Within transition-state theory on r2SCAN+rVV10 (no better than guessing on published processes), the initial uptake of Hf(NO3)4 with no inhibitor on amorphous Si3N4 with 4.3 NH2 and 4.3 NH per nm² versus amorphous SiO2 with 4.1 OH per nm² (precursor at 10 Pa) (remark: this method missed its lab check on sticking probabilities; first steps on ideal surfaces, not a film's selectivity; one patch of a glass that a learned potential made; the slab has a lower form; this approach missed its lab check on selectivity; uptake on Si3N4 may be too high) is found to have a log10 of the uptake rate on Si3N4 over that on SiO2 (250 °C) of 1.9 and a log10 of the uptake rate on Si3N4 over that on SiO2 (350 °C) of 1.5.